- GaAlB2O6 [C2/c]: r²SCAN formation energy per atom -2.60 eV atom⁻¹
- LiTa3H8 [Pm-3m]: r²SCAN formation energy per atom -0.17 eV atom⁻¹
- BaAuSi [P63/mmc]: r²SCAN formation energy per atom -0.66 eV atom⁻¹
- antifluorite dimagnesium carbide, without spin polarization: r²SCAN formation energy per atom 0.16 eV atom⁻¹
- TlUF6 [R-3m]: r²SCAN formation energy per atom -3.39 eV atom⁻¹
- TaMnCo2B6 [Amm2]: r²SCAN formation energy per atom -0.40 eV atom⁻¹
- Ca7Zr3Sb2O18 [P1]: r2SCANh formation energy per atom -3.10 eV atom⁻¹
- Cu2CrVO4 [P2/m]: r2SCAN+U formation energy per atom -1.77 eV atom⁻¹
- CoFe4O8 [R3m]: r2SCAN+U formation energy per atom -1.42 eV atom⁻¹
- Rb2NdScSe4 [R-3m]: r2SCAN+rVV10 formation energy per atom -1.92 eV atom⁻¹
- LuScCo6B4 [P6/mmm]: r²SCAN formation energy per atom -0.45 eV atom⁻¹
- Gd4O4Se3 [Amm2]: GGA-PBE formation energy per atom -2.79 eV atom⁻¹
- Pb6Mg2Ge11O30 [P3]: r2SCAN+rVV10 formation energy per atom -1.85 eV atom⁻¹
- Rb2BaOs2O7 [I4/mmm]: r²SCAN formation energy per atom -1.72 eV atom⁻¹
- Cs3Ag2AuSb2 [C2/m]: r²SCAN formation energy per atom -0.49 eV atom⁻¹
- NaFeO3 [R-3]: r²SCAN formation energy per atom -1.50 eV atom⁻¹
- CsBeTaO4 [F-43m]: r²SCAN formation energy per atom -2.84 eV atom⁻¹
- NaAgIn2Se4 [I-4]: r2SCAN+rVV10 formation energy per atom -0.72 eV atom⁻¹
- K2W3Mo3Te6 [P21/m]: r2SCAN+rVV10 formation energy per atom -0.48 eV atom⁻¹
- NaLiBa2H6 [P4/mmm]: r²SCAN formation energy per atom -0.55 eV atom⁻¹
- Sr4Zn3F14 [P-62m]: r²SCAN formation energy per atom -3.53 eV atom⁻¹
- Li2SrTiO4 [P63cm]: HSE formation energy per atom -2.76 eV atom⁻¹
- LiLaTeF2 [R-3m]: HSE formation energy per atom -2.98 eV atom⁻¹
- alpha-Ga2O3 [R-3c]: r²SCAN formation energy per atom -2.07 eV atom⁻¹; vs lab value: Ga2O3 (β, monoclinic, C2/m): formation enthalpy = -1089.1 kJ/mol
- Rb2(N3)I [P4/mbm]: r2SCAN+rVV10 formation energy per atom -0.74 eV atom⁻¹
- copper(II) bromide (CuBr2) [C2/m]: HSE06+D3 formation energy per atom -0.40 eV atom⁻¹; vs lab value: formation enthalpy = -141.8 kJ/mol (298.15 K)
- Cs2NaBr3 [Immm]: r2SCAN+rVV10 formation energy per atom -1.90 eV atom⁻¹
- BaIn2O4 [Fd-3m]: GGA-PBE formation energy per atom -1.85 eV atom⁻¹
- MnTiO(PO4) [C2/c]: r²SCAN formation energy per atom -2.60 eV atom⁻¹
- Mg(ClO3)2·2H2O [P21/c]: r2SCAN+rVV10 formation energy per atom -0.88 eV atom⁻¹
- kagome Fe3Sn2: GGA-PBE formation energy per atom 0.01 eV atom⁻¹
- KPt2Zn [R-3m]: r2SCAN+rVV10 formation energy per atom -0.27 eV atom⁻¹